Task: estimate the transition-state theory on ωB97M-V//r²SCAN+rVV10 result for the reaction O-H* + Zr(NMe2)4 → O-Zr(NMe2)3* + HNMe2 (Zr(NMe2)4 = tetrakis(dimethylamido)zirconium) at a full inhibitor layer of (dimethylamino)trimethylsilane (bound by SiMe3(NMe2) + H* → SiC3H9* + C2H7N; 2.8 per nm²), less one molecule per cell, on amorphous SiO2 with 4.1 OH per 100 Å² of surface (1.45 nm² cell, gas at 10 Pa) (remark: not checked against measurements; one patch of a glass that a learned potential made; the slab has a lower form; with estimated vibrations).
Answer: Arrhenius activation energy of desorption of the gaseous product (250 °C) 0.83 eV and log10 of the rate constant of desorption of the gaseous product in s⁻¹ (250 °C) 9.4

Q: What does transition-state theory on rev-vdW-DF2//r²SCAN+rVV10 give for the reaction O-H* + SiCl4 → O-SiCl3* + HCl on amorphous Al2O3 with 7.2 OH per nm² (1.11 nm² cell, gas at 10 Pa) (remark: not checked against measurements; one patch of a glass that a learned potential made; other bonds change too; the slab has a lower form)?
A: The Arrhenius activation energy of desorption of the gaseous product (250 °C) is 0.35 eV and the log10 of the rate constant of desorption of the gaseous product in s⁻¹ (250 °C) is 11.7.

Task: estimate the transition-state theory on r²SCAN+rVV10 result for the reaction O-H* + Ru(acac)2(CO)2 → O-Ru(acac)(CO)2* + Hacac (Ru(acac)2(CO)2 = bis(acetylacetonato)dicarbonylruthenium) on amorphous WO3 surface bearing 4.1 OH groups per square nanometer, a model of the native oxide on W metal (1.46 nm² cell, gas at 10 Pa) (remark: not checked against measurements; one patch of a glass that a learned potential made).
Answer: Arrhenius activation energy of desorption of the gaseous product (250 °C) 0.77 eV, log10 of the prefactor of desorption of the gaseous product in s⁻¹ (250 °C) 18.6 and log10 of the rate constant of desorption of the gaseous product in s⁻¹ (250 °C) 11.2

Q: What does transition-state theory on rev-vdW-DF2//r²SCAN+rVV10 give for the reaction O-H* + Ru(EtCp)2 → O-Ru(EtCp)* + EtCpH (Ru(EtCp)2 = bis(ethylcyclopentadienyl)ruthenium) on amorphous TiO2 with 4.1 OH per 100 Å² of surface (1.46 nm² cell, gas at 10 Pa) (remark: not checked against measurements; one patch of a glass that a learned potential made)?
A: The Arrhenius activation energy of desorption of the gaseous product (250 °C) is 1.23 eV and the log10 of the rate constant of desorption of the gaseous product in s⁻¹ (250 °C) is 6.4.

Q: What does transition-state theory on r²SCAN+rVV10 give for the reaction OH* + Hacac → acac* + H2O (Hacac = acetylacetone (enol)) on O-terminated TiN(111) with 1 ML O on the sites of the next N layer and H on 1/3 of the O atoms (0.93 nm² cell, gas at 10 Pa) (remark: not checked against measurements)?
A: The Arrhenius activation energy of desorption of the gaseous product (250 °C) is 0.74 eV, the log10 of the prefactor of desorption of the gaseous product in s⁻¹ (250 °C) is 15.8 and the log10 of the rate constant of desorption of the gaseous product in s⁻¹ (250 °C) is 8.7.

Task: estimate the transition-state theory on ωB97M-V//r²SCAN+rVV10 result for the reaction Ru(tmm)(CO)2* + H2 → Ru(tmm)(CO)2(H2) (which leaves the surface) on amorphous Si3N4 with 4.3 NH2 and 4.3 NH per nm², carrying the product of Ru(tmm)(CO)3 → Ru(tmm)(CO)2* + CO (1.16 nm² cell, gas at 10 Pa) (remark: not checked against measurements; its edge-sharing tetrahedra may be unusually reactive; one patch of a glass that a learned potential made; the slab has a lower form).
Answer: Arrhenius activation energy of desorption of the gaseous product (250 °C) 0.63 eV and log10 of the rate constant of desorption of the gaseous product in s⁻¹ (250 °C) 11.8

Task: estimate the transition-state theory on rev-vdW-DF2//r²SCAN+rVV10 result for the reaction C2H5S* + H2O → EtSH + OH* at a full inhibitor layer of ethanethiol (bound by EtSH → C2H5S* + ½ H2; 6.1 per nm²) on clean Cu(111) (1.48 nm² cell, gas at 10 Pa) (remark: r2SCAN+rVV10 missed its lab check on layers' densities and losses).
Answer: Arrhenius activation energy of desorption of the gaseous product (250 °C) 0.72 eV and log10 of the rate constant of desorption of the gaseous product in s⁻¹ (250 °C) 10.5

Q: What does transition-state theory on rev-vdW-DF2//r²SCAN+rVV10 give for the reaction [C4H9S]* + MoCl5 → Cl* + [C4H9S]MoCl4 at a full inhibitor layer of butanethiol (bound by BuSH + OH* → C4H9S* + H2O; 3.0 per nm²) on hydroxylated m-ZrO2(-111) surface (4.5 bridging OH/nm²) (1.33 nm² cell, gas at 10 Pa) (remark: not checked against measurements; in the adsorbed product the ligand only bridges to the surface; with estimated vibrations)?
A: The Arrhenius activation energy of desorption of the gaseous product (400 °C) is 1.45 eV and the log10 of the rate constant of desorption of the gaseous product in s⁻¹ (400 °C) is 8.7.

Task: estimate the transition-state theory on rev-vdW-DF2//r²SCAN+rVV10 result for the reaction [C2H3O2]H* + HfCl4 → [C2H3O2]HfCl3* + HCl at a full inhibitor layer of acetic acid (bound by AcOH + OH* → C2H3O2* + H2O; 3.9 per nm²) on amorphous Ta2O5 with 4.7 OH per 100 Å² of surface (1.27 nm² cell, gas at 10 Pa) (remark: not checked against measurements; one patch of a glass that a learned potential made; the slab has a lower form; with estimated vibrations).
Answer: Arrhenius activation energy of desorption of the gaseous product (250 °C) 0.28 eV and log10 of the rate constant of desorption of the gaseous product in s⁻¹ (250 °C) 12.4

Task: estimate the transition-state theory on HSE06-D3(BJ)//r²SCAN+rVV10 result for the reaction O-H* + MoCl5 → O-MoCl4* + HCl on amorphous HfO2 with 6.7 OH per 100 Å² of surface (1.19 nm² cell, gas at 10 Pa) (remark: not checked against measurements; one patch of a glass that a learned potential made; other bonds change too; with estimated vibrations).
Answer: Arrhenius activation energy of desorption of the gaseous product (250 °C) 0.54 eV and log10 of the rate constant of desorption of the gaseous product in s⁻¹ (250 °C) 11.5

Task: estimate the transition-state theory on rev-vdW-DF2//r²SCAN+rVV10 result for the reaction O-H* + SiMe3(NMe2) → O-SiMe3* + HNMe2 (SiMe3(NMe2) = (dimethylamino)trimethylsilane) on hydroxylated rutile SnO2(110), with 4.7 terminal OH and 4.7 bridging OH per nm² (1.29 nm² cell, gas at 10 Pa) (remark: not checked against measurements; a lower, reacted state exists; sensitive to the slab's thickness).
Answer: Arrhenius activation energy of desorption of the gaseous product (250 °C) 0.39 eV and log10 of the rate constant of desorption of the gaseous product in s⁻¹ (250 °C) 12.2

Task: estimate the transition-state theory on optB88-vdW//r²SCAN+rVV10 result for the reaction CHO2* → H* + CO2 at a full inhibitor layer of HCOOH (bound by HCOOH → CHO2* + ½ H2; 7.4 per nm²) on clean W(110) (1.48 nm² cell) (remark: r2SCAN+rVV10 missed its lab check on layers' densities and losses).
Answer: Arrhenius activation energy of desorption of the gaseous product (250 °C) 1.24 eV and log10 of the rate constant of desorption of the gaseous product in s⁻¹ (250 °C) 5.1

Q: What does transition-state theory on r²SCAN+rVV10 give for the reaction O-H* + WCl5 → O-WCl4* + HCl on Cu2O(100) with 5.6 bridging OH per nm² (a model of copper's native oxide) (1.43 nm² cell, gas at 10 Pa) (remark: not checked against measurements; a lower, reacted state exists; with estimated vibrations)?
A: The Arrhenius activation energy of desorption of the gaseous product (250 °C) is 0.39 eV, the log10 of the prefactor of desorption of the gaseous product in s⁻¹ (250 °C) is 14.9 and the log10 of the rate constant of desorption of the gaseous product in s⁻¹ (250 °C) is 11.1.